Calculated properties

crystal & space group & theory & remark & result \\
\hline
CsNiO$_2$ & C2/c & r²SCAN & the magnetic order is undecided & maximum local moment m$_{max}$ 0.67 μ_B; saturation magnetisation μ_0M_s 0.13 T; min(E$_{non}$-FM) − E$_{FM}$ 0.0 meV per magnetic atom \\
Tl$_3$AsO$_4$ & I$\bar{4}$2m & r2SCANh & - & net magnetization 0.00 μ_B/atom \\
ordered Sr$_{0.5}$Ca$_{0.5}$O & Fd$\bar{3}$m & r2SCAN+rVV10 & - & net magnetization 0.00 μ_B/atom \\
Al$_3$CrO$_6$ & R3 & r²SCAN & - & calculated VBM–CBM gap 3.62 eV \\
MnNiCuSi & F$\bar{4}$3m & r²SCAN & - & crystal density 7.24 g/cc; formation energy with respect to competing phases 136 meV atom⁻¹; E$_{coh}$ per atom 4.37 eV per atom; electronic density of states at the Fermi level N(E$_F$) 0.32 per eV per atom \\
Na$_3$Co$_3$Ge$_2$O$_{10}$ & C2/m & r²SCAN & - & bulk modulus B$_0$ 110 GPa \\
Na3TlBi2 & I41/amd & r²SCAN & - & formation enthalpy -0.35 eV per atom \\
Mg2ScRuO6 & Pc & r²SCAN & - & net magnetization 0.00 μ_B/atom \\
Cs$_2$PtC$_2$ & P$\bar{3}$m1 & r²SCAN & - & formation enthalpy -0.18 eV per atom \\
SrFe$_2$Se$_4$ & I4/m & r²SCAN & - & net magnetization 0.00 μ_B/atom \\
CrUO$_6$ & Ama2 & r2SCAN+U & - & crystal density 3.72 g/cc; formation energy with respect to competing phases 12 meV atom⁻¹ \\
Hf3AlN & Pm-3m & GGA-PBE & - & formation enthalpy -0.77 eV per atom \\